formula	symmetry	method	total magnetic moment per atom [Bohr magnetons per atom]
cubic Co2AlSi	#225	r²SCAN	0.31
trigonal Li2YS2	#164	r2SCAN+rVV10	0.00
monoclinic BeSnF4	#4	r²SCAN	0.00
cubic Li9Ag3Sb4	#215	r²SCAN	0.00